Calculated properties

We ran PBEsol+DMFT on Pd3Al (space group Pm-3m) and found that its largest lasting moment of a d shell in the paramagnet is 0.045 μB, its largest instantaneous moment of a d shell is 0.698 μB and its mass enhancement of the quasiparticles is 1.068.
When InTe₂ (space group Pa-3) is calculated with MS-B86bl (remark: doubtful: it includes the strain energy of another functional's geometry), the formation energy is -0.1 eV per atom.
We ran DFT (PBEsol) on BiVO₃ (space group R3c) (same cell size and shape as BiNiO₃) and found that its density of states within about 0.2 eV of the Fermi level is 0.619 states/eV per atom, its spin polarisation near the Fermi level is 92.10 % and its largest spin moment on one atom is 1.712 μB.
When Mg4Ta4FeRu3Ni4 (space group P-43m) is calculated with DFT (r2SCAN), the density of states within about 0.4 eV of the Fermi level is 0.629 states/eV per atom.
We ran DFT (PBEsol) on ZrZnPbAl (space group Pmmm) and found that its elastic Debye temperature is 256.3 K.
When C46H54Si2 (space group P-1) is calculated with rVV10, the calculated band gap is 1.2 eV.
When CaYCu₂Ga (space group Imm2) is calculated with MACE-MPA-0 (machine-learned potential), the formation energy is -0.3 eV per atom.
When BPH₅Br (space group Cmc2₁) is calculated with r2SCAN+D3(BJ) (remark: doubtful), the hole mass (harmonic mean over directions) is 3.049 m_e.
We ran DFT (PBEsol) on Mo₄GaGeC₂ (space group P-6m2) ([0001] axis strained uniaxially by -3%) and found that its volume is 13 Å³ per atom.
When SrSiTaVO₈ (space group P3) is calculated with PET-OMat-S (machine-learned potential), the volume is 15 Å³ per atom.
When La₂PdPtGa₄Al₈ (space group I4/mmm) is calculated with hybrid DFT (HSE06), the calculated band gap is 0.0 eV.
When Li₄Cl₂IBr (space group I-4) is calculated with AM05 (remark: doubtful: it includes the strain energy of another functional's geometry), the formation energy is -1.6 eV per atom.
When Sn₃S₂Te₄ (space group P3m1) (same cell size and shape as Zr₃S₂Te₄) is calculated with HSE06+D3(BJ), the calculated band gap is 0.0 eV.
We ran DFT (PBEsol) on LaSnO (space group P4/nmm) and found that its formation energy is -2.2 eV per atom.
When MgTaCo2 (space group Fm-3m) is calculated with N12, the formation energy is -0.2 eV per atom.
We ran HISS on ZrCoNi (space group Cmcm) and found that its density of states within about 0.2 eV of the Fermi level is 0.446 states/eV per atom, its shear modulus (Hill average) is 62.65 GPa, its Young's modulus (Hill average) is 169.0 GPa, its Poisson's ratio (Hill average) is 0.348, its longitudinal speed of sound in a polycrystal is 5.657 km/s and its transverse speed of sound in a polycrystal is 2.728 km/s.